Simulation summary

r2SCAN meta-GGA run on ordered MgHf0.5Zr1.5In3 (I4mm, No. 107) (remark: doubtful: the cell and its end members may not have kept one structure) finished: mixing enthalpy with respect to P4/mmm MgHf2In3 and P4/mmm MgZr2In3 = 0.312 meV atom⁻¹